GGA-PBEsol gives triclinic Ag2S2O7 (P-1, No. 2) an a-axis length of 6.855 Å, a b lattice parameter of 6.922 Å and a unit cell dimension c of 6.977 Å.
r²SCAN gives monoclinic AgCu8 (C2/m, No. 12) an a-axis length of 8.530 Å, a b lattice parameter of 7.761 Å, a unit cell dimension c of 3.628 Å, a volumetric mass density of 9.385 g/cm3, a mean distance to the closest neighbouring atom of 2.501 Å and a mean Ag–neighbor distance (12 nearest neighbors) of 2.625 Å.